silicon (Fd-3m), ordered alloy with C substituting for 1 of 32 Si atoms, I-43m Si31C cell, zero net charge, [111] tensile loading, transverse and shear stresses relaxed by r2SCAN meta-GGA (remark: on a k-mesh that may miss the band edges) → calculated band gap at 0% tensile strain (highest occupied to lowest unoccupied level, zero if the solute adds carriers) 0.72 eV, calculated band gap at 1% tensile strain (highest occupied to lowest unoccupied level, zero if the solute adds carriers) 0.70 eV, calculated band gap at 2.5% tensile strain (highest occupied to lowest unoccupied level, zero if the solute adds carriers) 0.62 eV, calculated band gap at 5% tensile strain (highest occupied to lowest unoccupied level, zero if the solute adds carriers) 0.46 eV, calculated band gap at 7.5% tensile strain (highest occupied to lowest unoccupied level, zero if the solute adds carriers) 0.32 eV, calculated band gap at 10% tensile strain (highest occupied to lowest unoccupied level, zero if the solute adds carriers) 0.19 eV